{"formula": "In2NSb", "sg": "R3m", "xc": "DFT-r2SCAN", "volume per atom [Å3/atom]": 24.1}
{"formula": "ordered PtSb0.5As0.5", "sg": "#187", "case": "+2% biaxial strain in the (0001) plane, other dimensions held", "xc": "DFT-PBEsol", "average Fermi velocity [10⁵ m/s]": 7.127, "elastic strain energy [meV/atom]": 14.43, "average in-plane normal stress (+ tensile, − compressive) [GPa]": 5.772}
{"formula": "HgTe", "sg": "#216", "case": "+0.8% uniaxial strain along [001]", "xc": "PBE0", "theoretical electronic band gap [eV]": 0.00, "expt.": "unstrained HgTe (zincblende, F-43m): band gap = 0.0 eV (298 K, zero-gap, direct)"}
{"formula": "Fe3CoB4", "sg": "#44", "case": "+1% uniaxial strain along [100]", "xc": "SCAN", "theoretical electronic band gap [eV]": 0.00}